Computed values

According to r2SCAN, the magnesium zinc oxide Mg2ZnO3 in P-3m1 (uniaxial strain ∥ [0001]: -1%) (remark: without LO-TO splitting) has a highest zone-center phonon of 638 cm-1.